We ran SCAN on NbWMo [P3m1] and found that its calculated band gap is 0.00 eV.